Ni$_{2}$FeV$_{3}$(PO$_{4}$)$_{6}$ (space group P1, #1) | r²SCAN+U | hull distance: 17 meV per atom | ρ: 3.50 g/cm3